BaAg2GeSeS3 (P1), (11-1) surface, ending in Ag over 2 S, from the bulk band edges by HSE => E_vac − E_CBM 3.63 eV
CuLa2SbS5 (Ima2), (100) slab, outermost layer half a layer of LaSbS, subsurface 2 S, from the bulk band edges by HSE => E_vac − E_CBM 2.90 eV
C8H10Cl2MnN4O2 (C2/c), (010) slab, outermost layer 2 Cl, subsurface 4 H (out of C2H4N2), 2 H, 2 O (out of MnC2H2O2), MnC2H2 (out of MnC2H2O2), C2N2 (out of C2H4N2) and 2 C, from the bulk band edges by HSE => E_vac − E_CBM 4.15 eV
GeSbTe3 (R-3), (0001) slab, outermost layer 3 Te, subsurface Ge, from the bulk band edges by r2SCAN+rVV10 => E_vac − E_CBM 4.37 eV
AgPdRhO4 (Imma), (001) surface, ending in Ag over 2 O, from the bulk band edges by r²SCAN => E_vac − E_CBM 5.02 eV
IrSrBa2O6 (C2/m), (11-1) slab, outermost layer O, subsurface SrIrO2, from the bulk band edges by r²SCAN => E_vac − E_CBM 3.46 eV
ordered Ga1.75Al0.25O3 (P-1), (001) slab, outermost layer O, subsurface 2 Ga, O and O, from the bulk band edges by r²SCAN => E_vac − E_CBM 4.23 eV
C14H16N2O8Zn (P-1), (110) surface, ending in H over 2 H, H (out of 3 H) and C, from the bulk band edges by HSE => E_vac − E_CBM 2.90 eV
TaFeSr2O6 (P21/c), (10-1) slab, outermost layer half a layer of O, subsurface half a layer of O and O, from the bulk band edges by r2SCAN+U => E_vac − E_CBM 3.95 eV
ordered Ge0.75Si0.25 (P-4m2), (001) slab, outermost layer Ge, subsurface Ge and Si, from the bulk band edges by r²SCAN => E_vac − E_CBM 4.11 eV
Co2K6O5 (P42/mnm), (111) slab, outermost layer K, subsurface K and 2 K, from the bulk band edges by HSE => E_vac − E_CBM -0.32 eV
CdCu2SiSe3S (Cm), (001) slab, outermost layer half a layer of Cu, subsurface Se, from the bulk band edges by HSE => E_vac − E_CBM 3.82 eV
Ba6SrZrB6O18 (R-3), (10-11) slab, outermost layer Ba, subsurface 2 O, from the bulk band edges by r²SCAN => E_vac − E_CBM -0.55 eV
Hf3Sn2S8 (C2/m), (100) surface, ending in Sn over 4 S, from the bulk band edges by HSE => E_vac − E_CBM 3.57 eV
Bi2Mg6PN (Fm-3m), (111) slab, outermost layer half a layer of P, subsurface Bi, from the bulk band edges by HSE => E_vac − E_CBM 4.62 eV
Rb2LiLaB2O6 (P21/c), (10-2) slab, outermost layer Li, subsurface O, from the bulk band edges by HSE => E_vac − E_CBM -0.21 eV
Bi3O2S3 (I4/mmm), (001) slab, outermost layer S, subsurface Bi, from the bulk band edges by r2SCAN+rVV10 => E_vac − E_CBM 4.22 eV
Rb3BP2 (C2/c), (110) slab, outermost layer RbP, subsurface Rb, from the bulk band edges by HSE => E_vac − E_CBM 0.77 eV
KOH (P21/c), (11-2) slab, outermost layer H, subsurface O, from the bulk band edges by r²SCAN => E_vac − E_CBM -0.15 eV
VBeLa3S7 (P63), (11-20) slab, outermost layer La, subsurface LaS2, from the bulk band edges by HSE => E_vac − E_CBM 3.24 eV
Cd3Te2Se (Cc), (010) surface, ending in Cd over Te, from the bulk band edges by r2SCAN+rVV10 => E_vac − E_CBM 4.57 eV
Tm2BaS4 (Pnma), (101) slab, outermost layer S, subsurface S, Tm, S and S, from the bulk band edges by HSE (remark: 4f levels left out) => E_vac − E_CBM 4.17 eV
BiGdO3 (Cm), (010) slab, outermost layer Gd, subsurface 2 O, from the bulk band edges by r²SCAN => E_vac − E_CBM 1.02 eV
MgRbCl3 (P63/mmc), (10-10) slab, outermost layer 2 Cl, subsurface RbMg2Cl, from the bulk band edges by HSE => E_vac − E_CBM 1.40 eV
InZnAsTe (R3m), (11-20) slab, outermost layer InZnAsTe, subsurface InZnAsTe, from the bulk band edges by HSE => E_vac − E_CBM 4.42 eV
wolframite-type WMnO4, (011) slab, outermost layer O, subsurface Mn, from the bulk band edges by r2SCAN+U => E_vac − E_CBM 2.87 eV
CrLa2N4 (Pnma), (100) slab, outermost layer La, subsurface 2 N, N, Cr and LaN, from the bulk band edges by r²SCAN => E_vac − E_CBM 2.49 eV
CdDyCsTe3 (Cmcm), (011) slab, outermost layer Cd, subsurface Te, from the bulk band edges by r2SCAN+rVV10 (remark: 4f levels left out) => E_vac − E_CBM 3.04 eV
rhombohedral Bi2Te3 (R-3m), (01-111) slab, outermost layer Te (out of BiTe), subsurface Bi (out of BiTe) and Te, from the bulk band edges by HSE => E_vac − E_CBM 4.26 eV; vs experimental value: Bi2Te3 (R-3m): electron affinity = 5.2 eV
TaYBa2O6 (Fm-3m), (110) slab, outermost layer 2 O, subsurface Ba2YTaO2, from the bulk band edges by r²SCAN => E_vac − E_CBM 1.90 eV
CdSb2 (Pna21), (110) slab, outermost layer Cd, subsurface CdSb2, from the bulk band edges by HSE => E_vac − E_CBM 3.50 eV
KO3 (I4/mcm), (211) surface, ending in O over 2 K, from the bulk band edges by HSE => E_vac − E_CBM 3.12 eV